Formula	Case	Theory	Remark	Result
α-Al2O3	H interstitial neighboring a Mg-on-Al substitution, charge +1, spin 1/2, about C1 symmetry, nucleus: Al with 6 O at 1.84 to 2.05 Å, 1.99 Å from the atom with the most spin	PBEsol on HSE06 geometries	this charge is never the stable one	atomic spin population (Voronoi partitioning) -0.004 electrons
hydrogenated amorphous silicon carbonitride (SiCN:H) with 21% H (modelled as Si46N32C26H28)	one triplet O2 molecule, at one cell's lowest site, centred 2.49 Å from the nearest atom of the undisturbed glass, closest contact O to H 2.44 Å	r²SCAN on r²SCAN+rVV10 geometries	not checked against measurements; the glass is a bond-switching model; the search can miss sites where the gas takes an electron or reacts; for the intact gas, which may also react with the glass	solution energy (relative to the free gas, negative if bound) -0.05 eV
amorphous ternary oxide containing indium and zinc in a mole ratio of 5 to 1	In atom (neighbours O at 2.10, 2.12, 2.19, 2.19 and 2.29 Å; nearest metal Zn at 3.01 Å; 3.67 Å from the defect) at an O vacancy (charge +1; the missing O was bonded to 4 In; nearest metals In at 1.9 Å, In at 2.1 Å, In at 2.4 Å, In at 2.9 Å and In at 3.7 Å)	LAK on r²SCAN geometries	a learned potential made the glass; it may ionize in a larger cell; this form is never the stable one in HSE06	spin-up minus spin-down s-electron count in the atomic PAW sphere 0.002 electrons; p-orbital spin population in the atom's PAW sphere -0.001 electrons; d-orbital spin population in the atom's PAW sphere 0.000 electrons
amorphous SiO2 surface bearing 4.1 OH per square nanometer	etch step (*O)SiF3 + H2O(g) + H2O(g) → *OH + H2O(g) + SiF3(OH)(g) (H2O breaking the last Si-O back bond, with a second H2O as the proton's relay; once the site has reacted with 2 HF), initial d(Si-F) = 1.56, 1.57, 1.57 Å and d(Si-O) = 1.60 Å at the reacting Si, 1.60 Å bond broken, cell area 1.45 nm²	HSE06-D3(BJ)//r²SCAN+rVV10	not checked against measurements; one patch of a glass that a learned potential made; one site of one small amorphous model; the surface is metastable, as it has a lower form	simultaneous adsorption energy of both reactant molecules (below zero when bound) -1.16 eV; relative energy of the separated products (separated reactants = 0) 0.16 eV; E(adsorbed products) − E(separated reactants) -0.73 eV; E_des (both gaseous products together) 0.89 eV
3-layer stack of H-MoTe2 in AbA BcB CaC stacking	bottom-up stacking notation, uppercase anions, clamped-ion calculation in an external out-of-plane field D/ε0 (up is positive), top-minus-bottom vacuum potential difference with the external ramp removed	HSE06 on r²SCAN+rVV10 geometries	not checked against measurements	ΔV at D/ε0 = -2 V/nm -3851.2 mV; ΔV at D/ε0 = 0 V/nm -103.7 mV; ΔV at D/ε0 = 2 V/nm 3643.0 mV
gas-phase dissociative ionization e⁻ + AsH2(OiPr) → AsH2 + OiPr⁺ (rearranged) + 2 e⁻	-	CCSD(T)//ωB97X-D3(BJ)	not checked against measurements	Eth (thermochemical, 0 K) 8.58 eV
the gas-phase abstraction AlF3 + SiH3 → AlF2 + SiH3F	-	r²SCAN-D4//ωB97X-D3(BJ)	the same calculation in ωB97M-V missed its lab check on activation energies; the saddle lies below the separated products	enthalpic barrier at 298 K from infinitely separated reactants along the doublet reaction path -3.7 kJ mol⁻¹
polar orthorhombic (Pca21) Hf0.5Zr0.5O2 with Ge on 6.25% of the cation sites	(111) film at +2% biaxial strain, one quasi-random Hf15Zr15Ge2O64 cell, lowest unconstrained path found for polarization reversal in 32 formula units	r²SCAN	not checked against measurements	ΔEsw (switching barrier) 16.9 meV per formula unit